First-principles data

HSE06 hybrid DFT run on LuCuS2 [Pnma] finished: calculated E_gap = 2.79 eV
r2SCAN meta-GGA run on Lu2Mn3Al [R-3m] finished: formation energy from the elements = -0.25 eV/atom
r2SCAN meta-GGA run on tetragonal Sr2Nb2O5 [P4/mmm, tetragonal] finished: formation energy from the elements = -2.77 eV/atom
r2SCAN+rVV10 run on rhombohedral BiScSe2 [R-3m, rhombohedral] finished: crystallographic density D_x = 6.29 g/cm^3, energy above the lowest-energy combination of other phases = 96 meV/atom, energy of cohesion = 4.27 eV/atom, D(E_F) = 0.15 per eV per atom
isotropic Eliashberg theory in PBEsol run on tetragonal ThAsS [P4/nmm, tetragonal] finished: superconducting critical temperature T_c from the isotropic Eliashberg equations = 0.0 K
HSE06 hybrid DFT run on rhombohedral NaSbTe2 [R-3m, rhombohedral] finished: net spin moment = 0.00 μB/atom
r2SCAN+D4 run on monoclinic AuOBr [C2/c, monoclinic] finished: net spin moment = 0.00 μB/atom
GGA-PBEsol run on Sc4Pt3 [P4/mmm] finished: calculated E_gap = 0.00 eV